When the Ti-Pd-Pt compound Ti6PdPt (Pm-3) (+2.25% equibiaxial strain in (110)) is calculated with r2SCAN+D3(BJ)-ATM, the density of states N(E) averaged over approximately E_F ± 0.2 eV is 1.202 states/eV per atom, the ΔE vs. the undeformed cell is 9.350 meV/atom and the average in-plane stress (σ_xx + σ_yy)/2 (tensile > 0) is 4.187 GPa.